| Compound | Case | Functional | Remark | Energy difference from the wurtzite film, E − E_film(wurtzite) [meV per formula unit] |
|---|---|---|---|---|
| (Zn, Ti) co-doped layered hexagonal AlN with 16.7% Zn and 16.7% Ti on the cation sites, layers held flat | in-plane cell vectors of the wurtzite phase's (0001) plane scaled by -3% biaxial strain, one special quasi-random Al32Zn8Ti8N48 cell | DFT-LDA | not checked against measurements | 542.5 |